Simulation summary

Task: estimate the LAK result for monoclinic ZnSnSbP in Cc.
Answer: computed offset of the lowest direct bandgap above the fundamental bandgap in the LAK meta-GGA 0.00 eV